Computed values

1. melt-quenched amorphous InGaZnO4 (quench rate 3 K/ps), O atom (bonded to 2 In, 1 Ga and 1 Zn; 3.57 Å from the defect) at an O vacancy holding one H (charge -1; as H on metal; the missing O was bonded to 3 In; nearest metals In at 1.9 Å, In at 1.9 Å, In at 2.0 Å, Zn at 2.9 Å and Ga at 3.5 Å): r2SCAN (remark: such values missed their lab check; a learned potential made the glass; metals trap two of the electrons, and in HSE06 such forms are almost never as stable as charge +1; includes a lasting rearrangement of the glass) ¹⁷O C_Q -2.55 MHz, asymmetry parameter of the nuclear quadrupole interaction 0.33